Calculated properties

orthorhombic calcium tantalum nitride (Ca3TaN3) (Cmcm), (001) face, 10.2 Å film by BLYP => ionization potential 2.15 eV